First-principles data

LaMoO<sub>4</sub> in I4<sub>1</sub>/amd / HISS / net spin moment: 0.17 μB per atom